formula & symmetry & case & method & computed energy gap [eV] & experiment \\
\hline
Al$_{2}$GaYN$_{4}$ & Pmm2, no. 25 & uniaxial [010] strain of +3.6% & LDA & 2.0 & - \\
Al$_{4}$NiPtRh$_{2}$ & R$\bar{3}$m, no. 166 & strained +1.5% in shear between [1$\bar{1}$00] and [0001] & HSE06 & 0.0 & - \\
Ba2Ca4Se5S & C2 & - & HSE06 & 2.9 & - \\
NiTaHfSi$_{3}$ & Amm2, no. 38 & - & HSE06 & 0.0 & - \\
CsPbBr3 & R-3c & -1.5% biaxial strain in the (0001) plane & HSE06 & 2.5 & - \\
Bi$_{2}$Zn$_{2}$Ca & C2/m, no. 12 & - & r2SCAN & 0.0 & - \\
SnAlAgS$_{4}$ & I$\bar{4}$, no. 82 & biaxially strained by +0.8% in the (001) plane & r2SCAN & 2.0 & - \\
IrVSb & F$\bar{4}$3m, no. 216 & at 2.5 GPa & HSE06 & 0.0 & - \\
Zn$_{3}$Cd$_{2}$S$_{4}$Te & R3m, no. 160 & keeping the Mg$_{2}$Zn$_{3}$S$_{4}$Te lattice & HSE06 & 0.5 & - \\
Pd$_{3}$Si & Pm$\bar{3}$m, no. 221 & keeping the Ni$_{3}$Si lattice & HSE06 & 0.0 & - \\
LaZnSi3 & I-4m2 & - & HSE06 & 0.0 & - \\
IrVGe & F$\bar{4}$3m, no. 216 & - & r2SCAN & 0.6 & - \\
Zn$_{2}$Cd$_{2}$SSe$_{3}$ & R3m, no. 160 & - & r2SCAN+D3(BJ)+SOC & 1.0 & - \\
LiIn2SbTe2 & I-4m2 & - & HSE06 & 1.1 & - \\
La4Se3S & Pm-3m & on the lattice of Y4Se3S & HSE06 & 0.0 & - \\
alpha-GeTe & R3m, no. 160 & strained +2.25% in shear between [0001] and [1$\bar{1}$00] & optB88-vdW & 0.7 & unstrained GeTe (R3m): optical gap 0.8 eV (crystalline, approximate absorption edge, probably Burstein-shifted above the true gap) \\